DFT results

PBEsol on r²SCAN+rVV10 geometries run on a free-standing (010) film of 6 cation layers cut from non-polar orthorhombic (Pbcn) ZrO2, indexed on a 5.0 × 5.6 × 5.2 Å cell, with 1 H2O taken up on each face per 26 Å² cell (remark: the same calculation in r2SCAN+rVV10 missed its lab check; the Pbcn crystal isn't quite a minimum; the bare film is only metastable; it may have no barrier to the lower form; only metastable) finished: E_ads per H2O on the clean slab (negative if exothermic) = -3.043 eV
r²SCAN+rVV10 run on unsupported 8-cation-layer HfO2 (112) slab cleaved from the tetragonal P42/nmc phase, indices based on a 3.6 × 3.6 × 5.2 Å unit cell, Cl substituted for 1 O per 36 Å² on each face, 2 Cl per O removed (remark: not checked against measurements; the bare film is only metastable; it may have no barrier to the lower form; only metastable) finished: oxygen-to-chlorine substitution energy of the bare film per O replaced by 2 Cl (reactant HCl, byproduct H2O, negative if favorable) = -3.004 eV, change in ionization potential relative to the bare film (from the bulk VBM, averaged over both surfaces) = 3.29 eV
one-shot HSE06 on r²SCAN+rVV10 orbitals and geometries run on a free-standing (011) film of 8 cation layers cut from polar orthorhombic (Pca21) Hf0.5Zr0.5O2, polar axis c, Hf and Zr in alternate planes, with 1 HF taken up on each face per 37 Å² cell (remark: not checked against measurements; includes the effect of the field from its faces' net charge; the bare film is only metastable; it may have no barrier to the lower form; only metastable) finished: E_ads per HF on the clean slab (negative if exothermic) = -2.420 eV